Task: estimate the r²SCAN result for InAs [F-43m, cubic] (under [111] uniaxial tensile stress).
Answer: shortest In-As distance (among the unstrained crystal's neighbours, at the highest stress) 2.67 Å and longest In-As distance (among the unstrained crystal's neighbours, at the highest stress) 3.03 Å